DFT results

tetragonal Al3Ru2 in I4/mmm, tetragonal, V_Ru–He complex, He with 9 Al and 5 Ru neighbors; r²SCAN; shortest He-Al interatomic distance: 2.60 Å; shortest He-Ru interatomic distance: 2.73 Å; distance from He to the nearest ideal Ru lattice site (vacant): 0.32 Å
cubic AlRh in Pm-3m, cubic, He(i), lowest-energy site, He coordinated by 1 Al and 1 Rh; r²SCAN; shortest He-Al interatomic distance: 1.52 Å; shortest He-Rh interatomic distance: 1.89 Å; distance between the He atom and the closest Al site of the perfect lattice: 1.03 Å